## GaIn₄Sn₅ in Cmmm
r2SCAN results
electrons per atom (filled shells, In 5s): 1.4
band centre from the Fermi level (filled shells, In 5s): -4.36 eV
electrons per atom (filled shells, In 5p): 1.6
band centre from the Fermi level (filled shells, In 5p): -4.07 eV
electrons per atom (filled shells, Ga 4s): 1.4
band centre from the Fermi level (filled shells, Ga 4s): -5.19 eV

## LiO₆PPu in P1̄
r2SCAN+U results
electrons per atom (filled shells, Pu 6d): 1.5
band centre from the valence band top (filled shells, Pu 6d): -3.75 eV
electrons per atom (filled shells, Pu 5f): 4.8
band centre from the valence band top (filled shells, Pu 5f): -1.84 eV
electrons per atom (filled shells, P 3p): 1.0
band centre from the valence band top (filled shells, P 3p): -4.81 eV

## CsGa₂H₈Na in R3̄
r2SCAN results
electrons per atom (filled shells, Cs 5p): 6.0
band centre from the valence band top (filled shells, Cs 5p): -6.31 eV
electrons per atom (filled shells, Ga 4s): 0.9
band centre from the valence band top (filled shells, Ga 4s): -5.05 eV
electrons per atom (filled shells, Ga 4p): 2.1
band centre from the valence band top (filled shells, Ga 4p): -0.60 eV

## Ba₄BiI₃ in P2/c
r2SCAN+rVV10 results
electrons per atom (filled shells, Ba 5p): 6.0
band centre from the Fermi level (filled shells, Ba 5p): -15.08 eV
electrons per atom (filled shells, Bi 6s): 1.8
band centre from the Fermi level (filled shells, Bi 6s): -10.55 eV
electrons per atom (filled shells, Bi 6p): 5.0
band centre from the Fermi level (filled shells, Bi 6p): -2.08 eV

## Mo₂O₈TlY in P3̄m1
r2SCAN results
electrons per atom (filled shells, Tl 6s): 1.9
band centre from the valence band top (filled shells, Tl 6s): -1.88 eV
electrons per atom (filled shells, Tl 6p): 0.4
band centre from the valence band top (filled shells, Tl 6p): -2.39 eV
electrons per atom (filled shells, Y 4d): 1.1
band centre from the valence band top (filled shells, Y 4d): -2.73 eV

## AgPd in Pmmn
r2SCAN results
electrons per atom (filled shells, Pd 4d): 9.5
band centre from the Fermi level (filled shells, Pd 4d): -2.02 eV
electrons per atom (filled shells, Ag 4d): 9.9
band centre from the Fermi level (filled shells, Ag 4d): -4.35 eV

## calcium scandium oxide in Cmcm
r2SCAN results
electrons per atom (filled shells, Sc 3d): 1.2
band centre from the valence band top (filled shells, Sc 3d): -2.33 eV
electrons per atom (filled shells, O 2p): 5.1
band centre from the valence band top (filled shells, O 2p): -1.80 eV

## copper nickel tin selenide in P1
r2SCAN results
electrons per atom (filled shells, Cu 3d): 9.7
band centre from the valence band top (filled shells, Cu 3d): -2.11 eV
electrons per atom (filled shells, Ni 3d): 8.6
band centre from the valence band top (filled shells, Ni 3d): -2.58 eV
electrons per atom (filled shells, Sn 5s): 1.4
band centre from the valence band top (filled shells, Sn 5s): -8.27 eV

## indium orthoniobate in C2/m
r2SCAN results
electrons per atom (filled shells, O 2p): 4.9
band centre from the valence band top (filled shells, O 2p): -2.07 eV

## CoP₈W in P3̄1c
r2SCAN results
electrons per atom (filled shells, W 5d): 5.3
band centre from the Fermi level (filled shells, W 5d): -2.83 eV
electrons per atom (filled shells, Co 3d): 7.9
band centre from the Fermi level (filled shells, Co 3d): -2.52 eV
electrons per atom (filled shells, P 3p): 3.4
band centre from the Fermi level (filled shells, P 3p): -5.06 eV

## AuPt₄Zn₁₀ in R3̄m
r2SCAN results
electrons per atom (filled shells, Pt 5d): 9.5
band centre from the Fermi level (filled shells, Pt 5d): -3.35 eV
electrons per atom (filled shells, Au 5d): 9.8
band centre from the Fermi level (filled shells, Au 5d): -5.26 eV
electrons per atom (filled shells, Zn 3d): 10
band centre from the Fermi level (filled shells, Zn 3d): -7.26 eV

## IrTi₂Zn₅ in Pbam
r2SCAN results
electrons per atom (filled shells, Ti 3d): 3.3
band centre from the Fermi level (filled shells, Ti 3d): -1.90 eV
electrons per atom (filled shells, Ir 5d): 8.2
band centre from the Fermi level (filled shells, Ir 5d): -3.40 eV
electrons per atom (filled shells, Zn 3d): 10
band centre from the Fermi level (filled shells, Zn 3d): -7.51 eV